Computed values

| Formula | Symmetry | System | Functional | Remark | Result |
|---|---|---|---|---|---|
| O1-NiO2 | P-3m1 | B substituting for O, 1 in 18 | HLE16 | - | M_tot per cell 0.999 μ_B; largest on-site spin moment 0.475 μ_B |
| shortite Ca2Na2C3O9 | - | B replacing C (site 1 of 2), site fraction 1/6 | DD-RSH-CAM | - | M_tot per cell 1 μ_B; largest on-site spin moment 0.470 μ_B |
| Al2GaIn3P6 | Cm, #8 | neutral vacant P site (site 6 of 6), 36-atom supercell | WC | doubtful | M_tot per cell 0.001 μ_B; largest on-site spin moment 0.000 μ_B |
| InYSe2 | R3m, #160 | neutral In antisite on the Se site (3-fold site), 28-atom supercell | DD-r²SCANH | doubtful | M_tot per cell 0.252 μ_B; largest on-site spin moment 0.025 μ_B |
| Pt3V | Pm-3m, #221 | Mg replacing Pt, with 4.17% magnesium | TM | doubtful: the k-mesh, or the interpolation on it, may be too coarse | M_tot per cell 11.56 μ_B |
| ThSe2Cl2 | C2/m, #12 | S replacing Cl, site fraction 1/12 | r²SCAN+D4 | - | M_tot per cell 0.995 μ_B; largest on-site spin moment 0.090 μ_B |
| In4PAs2Sb | I-4 | neutral As interstitial, 32-atom cell | SCAN+rVV10 | - | M_tot per cell 0.926 μ_B; largest on-site spin moment 0.228 μ_B |
| chalcopyrite silver aluminum ditelluride | - | Mo replacing Al, site fraction 1/8 | DFT-r2SCAN | - | M_tot per cell 1 μ_B; largest on-site spin moment 0.796 μ_B |
| ilmenite-type ZnTiO3 | R-3 | Hf substituting for Zn, 25% Hf | DFT-PBEsol | - | M_tot per cell 1.998 μ_B; largest on-site spin moment 0.513 μ_B |
| NaH4AsO5 | P2_1/m, #11 | N replacing O (next to 1 As and 3 H), with 5% nitrogen | DFT-HSE06 | - | M_tot per cell 1 μ_B |
| MnZn2WO6 | R3 | Bi substituting for Mn, 1 in 4 | DFT-r2SCAN | not the ground state | M_tot per cell 14 μ_B; largest on-site spin moment 4.244 μ_B |
| Mg2InCr3S8 | R-3m | P substituting for S (next to 3 Cr and 1 Mg), 1 in 16 | DFT-r2SCAN | not the ground state | M_tot per cell 17 μ_B; largest on-site spin moment 2.908 μ_B |
| Al7InP6As2 | Cm, #8 | S replacing As (site 1 of 2), site fraction 1/4 | r²SCANh | doubtful | M_tot per cell 0.000 μ_B; largest on-site spin moment 0.000 μ_B |
| Zr6O11 | Pmm2, #25 | Nb replacing Zr (site 3 of 6), with 8.33% niobium | r²SCAN+rVV10 | - | M_tot per cell 1 μ_B; largest on-site spin moment 0.539 μ_B |
| ordered HfS1.5Se0.5 | P2_1/m, #11 | neutral vacant S site (site 2 of 3), 24-atom supercell | r²SCAN+D3(BJ) | doubtful: the moment doesn't fit the electron count, so bands are partly filled on this k-mesh | M_tot per cell 1.768 μ_B; largest on-site spin moment 0.204 μ_B |
| Al3Ga4P7 | I-4m2, #119 | Si replacing P (site 3 of 4), with 14.3% silicon | vdW-DF | doubtful | M_tot per cell 0.143 μ_B; largest on-site spin moment 0.092 μ_B |